Q: What does optB88-vdW//r2SCAN+rVV10 give for the reaction O-[C4H12NSi]* + MoOCl4 → O-MoCl4(O[C4H12NSi])* at a full inhibitor layer of bis(dimethylamino)dimethylsilane (bound by SiMe2(NMe2)2 + H* → SiC4H12N* + C2H7N; 2.1 per nm²) on amorphous SiO2 surface with an OH density of 4.1 nm⁻² (1.45 nm² periodic slab model) (remark: not checked against measurements; one patch of a glass that a learned potential made; the slab has a lower form)?
A: The ΔE‡ relative to the separated reactants is 1.17 eV and the energy of the adsorbed products relative to the separated reactants is -0.22 eV.